| crystal | system | method | remark | log10 of the rate constant of the reaction from the adsorbed state in s⁻¹ (250 °C) |
|---|---|---|---|---|
| a-HfO₂ with an OH site density of 6.7 sites/nm² | reaction O-H* + Hf(OtBu)4 → O-Hf(OtBu)3* + tBuOH (Hf(OtBu)4 = tetrakis(tert-butoxo)hafnium) at a full inhibitor layer of (dimethylamino)trimethylsilane (bound by SiMe3(NMe2) + H* → SiC3H9* + C2H7N; 2.5 per nm²), 1.19 nm² cell, gas at 10 Pa | transition-state theory on HSE06-D3(BJ)//r2SCAN+rVV10 | not checked against measurements; a surface atom is drawn up, over an unknown barrier; an unconfirmed saddle; crowded by its periodic images; one patch of a glass that a learned potential made; the top may be a constrained point on the way into the layer; with estimated vibrations | -4.3 |